{"formula": "H transfer from adsorbed NH₃ to adsorbed acac, giving Hacac* + NH₂*, on Ru(101̄1)", "case": "Hacac: acetylacetone (enol), acac: acetylacetonate", "xc": "r²SCAN+rVV10//rev-vdW-DF2", "remark": "the same calculation in rev-vdW-DF2 missed its lab check", "activation energy relative to the separately adsorbed reactants [eV]": 1.29}